{"formula": "Cs2GeCl2Br2", "sg": "I4/mmm", "xc": "SevenNet-0 (machine-learned potential)", "B_0 [GPa]": 15}
{"formula": "PtCoO2", "sg": "R-3m", "xc": "CHGNet 0.3.0 (machine-learned potential)", "cell volume per atom [A^3/atom]": 10.7}
{"formula": "BaSrPdAg", "sg": "Amm2", "case": "+1% equibiaxial strain in (001)", "xc": "PET-OMat-S (machine-learned potential)", "frequency of the lowest Γ-point optical mode (negative values denote imaginary frequencies) [1/cm]": 59.98}
{"formula": "Cd6TiO8", "sg": "Fm-3m", "xc": "MS0", "direction-averaged hole mass m_h (harmonic mean) [m_e]": 0.880}
{"formula": "Ca2RhAl3", "sg": "R-3m", "xc": "MACE-MPA-0 (machine-learned potential)", "formation energy [eV per atom]": -0.51}
{"formula": "chalcopyrite AuInTe2", "xc": "LAK", "formation energy [eV per atom]": -0.38}
{"formula": "Ge5STe4", "sg": "C2/m", "xc": "DFT-r2SCAN", "cell volume per atom [A^3/atom]": 25.2}
{"formula": "GeSe2", "sg": "P3121", "xc": "PET-MAD-S 1.6 (machine-learned potential)", "frequency of the lowest Γ-point optical mode (negative values denote imaginary frequencies) [1/cm]": 12.80}
{"formula": "CdGe2O5", "sg": "C2/c", "xc": "DFT-r2SCAN", "cell volume per atom [A^3/atom]": 11.3}
{"formula": "NbCr3", "sg": "Immm", "xc": "HSE12s", "D(E) averaged from about 0.2 eV below to about 0.2 eV above E_F [states/eV per atom]": 0.521, "mean carrier speed at the Fermi energy [10⁵ m/s]": 5.494}
{"formula": "Ag2LaYSe4", "sg": "P2/m", "xc": "PBEsol+SOC", "computed lowest direct bandgap [eV]": 1.706}
{"formula": "ZnHfO3", "sg": "Pnma", "xc": "r2SCAN+D3(BJ)", "remark": "doubtful: it includes the strain energy of another functional's geometry", "formation energy [eV per atom]": -2.84}